Calculated properties

Crystal	System	Functional	Peak retarding force on the recoiling hydrogen atom [eV/Å]	Vertical distance risen by H at the point of strongest force [Å]	Trajectory angle to the surface normal upon detachment of the hydrogen [°]	Lateral kinetic energy of the H atom as it clears the surface [eV]	Slab kinetic energy at the moment of H escape [eV]	Maximum atomic displacement in the slab as the H atom clears the surface [Å]
initially bare Si(100), with buckled dimers (p(2×2)), then modified (added HF: 6.8 per nm²)	recoil ejection of H from the surface, kick along the outward normal to the H atom, which has 1 H-Si bond to the surface and lies 1.88 Å below the highest atom, 1.18 nm² cell at 0 K, one trajectory after a recoil of 3.729 eV	r2SCAN molecular dynamics	3.05	0.53	13	0.01	0.04	0.08